PBEsol on HSE06 geometries run on SiO2/Si(110) stack, Si dangling bond (backed by two O and one Si) with added SH (charge 0; 2.1 Å into the amorphous SiO2 from the interface; nearest its centre are S at 0.8 Å, H at 1.2 Å and Si at 1.5 Å) in a stack (remark: atoms' shifts narrowly missed their lab check; one small model of the interface) finished: initial-state O 1s XPS shift produced by the defect at a single atomic site 3.9 Å from its center = 0.12 eV, mean initial-state O 1s core-level shift (CLS) in binding energy due to the defect for 2 atoms at 4.1 Å from its centre = 0.05 eV, initial-state Si 2p XPS shift produced by the defect at a single atomic site 4.3 Å from its center = 0.05 eV, initial-state O 1s XPS shift produced by the defect at a single atomic site 4.9 Å from its center = 0.08 eV